We ran r²SCAN on Au₅Li₄ (I4/mmm) and found that its interband imaginary permittivity ε″ at 0.5 eV is 41, its interband imaginary permittivity ε″ at 0.75 eV is 97, its interband imaginary permittivity ε″ at 1 eV is 39, its interband imaginary permittivity ε″ at 1.25 eV is 28, its interband imaginary permittivity ε″ at 1.5 eV is 25 and its interband imaginary permittivity ε″ at 2 eV is 13.

We ran r²SCAN on Co₈Mo (I4/mmm) and found that its unscreened plasma frequency is 4.33 eV, its √⟨v_F²⟩ is 2.90 ×10⁵ m/s, its product of resistivity and mean free path is 8.32 ×10⁻¹⁶ Ω m², its plasma frequency along the direction where it is lowest is 3.85 eV, its maximum plasma frequency is 5.16 eV and its figure of merit ρλ along the optimal transport axis is 5.91 ×10⁻¹⁶ Ω m².

When Nb2CS MAX phase (P63/mmc) is calculated with r²SCAN, the C_abs/V of a small sphere in water (400–700 nm) is 23 μm²/μm³ and the C_abs/V of a small sphere in water (700–1350 nm) is 3.4 μm²/μm³.

When IrNiO₄ (Cmmm) is calculated with HSE06, the largest magnitude of the magnetisation integrated over one Ni-centred atomic sphere is 1.66 μB, the largest magnitude of the magnetisation integrated over one Ir-centred atomic sphere is 0.40 μB and the largest magnitude of the magnetisation integrated over one O-centred atomic sphere is 0.14 μB.